Computed values

r2SCAN run on GaAl4P4As (R3m, rhombohedral), at 2 GPa finished: frequency of the lowest Γ-point optical mode (negative values denote imaginary frequencies) = 60.07 cm⁻¹, average high-frequency dielectric constant = 7.853, mean long-wavelength refractive index = 2.802, birefringence Δn (ne − no) = -0.006
r2SCAN run on YZrCl2, 2D sheet, biaxial strain ε∥ = +3.6% finished: frequency of the lowest Γ-point optical mode (negative values denote imaginary frequencies) = 78.02 cm⁻¹
r²SCAN+rVV10 run on TiSiC2 (P3m1, trigonal) finished: frequency of the lowest Γ-point optical mode (negative values denote imaginary frequencies) = 206.5 cm⁻¹
PBE run on LiCaAlP2 (Pmmm, orthorhombic) finished: frequency of the lowest Γ-point optical mode (negative values denote imaginary frequencies) = 95.29 cm⁻¹
PET-OMat-S (machine-learned potential) run on chalcopyrite silver indium diselenide, under biaxial strain of +2% in the (001) plane, other dimensions fixed finished: frequency of the lowest Γ-point optical mode (negative values denote imaginary frequencies) = 33.32 cm⁻¹
MACE-MPA-0 (machine-learned potential) run on Co3Fe2Ni (Pmm2, orthorhombic) finished: frequency of the lowest Γ-point optical mode (negative values denote imaginary frequencies) = 84.59 cm⁻¹
MACE-MPA-0 (machine-learned potential) run on Rb2ZrWCl6 (P-3m1, trigonal) (remark: doubtful: it relaxed to a cell whose proportions differ from the given one's by over 8%) finished: frequency of the lowest Γ-point optical mode (negative values denote imaginary frequencies) = -43.13 cm⁻¹
PET-OMat-S (machine-learned potential) run on ZrSiC2 (P3m1, trigonal) finished: frequency of the lowest Γ-point optical mode (negative values denote imaginary frequencies) = 47.50 cm⁻¹